crystal	symmetry	case	method	result
PtNi2IrGe2Si2	Pm	-	DFT (LDA)	density of states within about 0.2 eV of the Fermi level 0.261 states/eV per atom
LiErTa	P63/mmc	-	LDA+U	density of states within about 0.2 eV of the Fermi level 2.885 states/eV per atom; spin polarisation near the Fermi level -63.23 %; largest spin moment on one atom 2.575 μB
hexagonal germanium selenide (GeSe)	P6<sub>3</sub>/mmc	-	rev-vdW-DF2	density of states within about 0.2 eV of the Fermi level 0.137 states/eV per atom; energy relative to the R3m structure 84.69 meV/atom
Ti4PtZn	C2/m	on the lattice of Zr4PtZn	PBE+rVV10L	density of states within about 0.2 eV of the Fermi level 0.942 states/eV per atom
trigonal AgGaSeTe	P3m1	under uniaxial strain of -2.4% in the [0001] direction, other dimensions fixed	DFT (PBEsol)	density of states within about 0.2 eV of the Fermi level 0.351 states/eV per atom; mean Fermi velocity 6.583 10⁵ m/s; uniaxial stress, positive in tension -2.920 GPa
trigonal ordered Ta<sub>0.5</sub>Nb<sub>0.5</sub>N	P3m1	-	WC	density of states within about 0.2 eV of the Fermi level 0.253 states/eV per atom; mean Fermi velocity 3.256 10⁵ m/s
δ-hafnium nitride	-	-	BLYP	density of states within about 0.2 eV of the Fermi level 0.326 states/eV per atom; mean Fermi velocity 10.31 10⁵ m/s
orthorhombic PtNi<sub>3</sub>	Cmmm	-	DFT (PBEsol)	density of states within about 0.2 eV of the Fermi level 1.602 states/eV per atom; mean Fermi velocity 2.405 10⁵ m/s; spin polarisation near the Fermi level -67.58 %; largest spin moment on one atom 0.753 μB; Drude plasma energy (mean over directions) 6.216 eV; resistivity times mean free path, ρλ (mean over directions) 4.982 10⁻¹⁶ Ω m²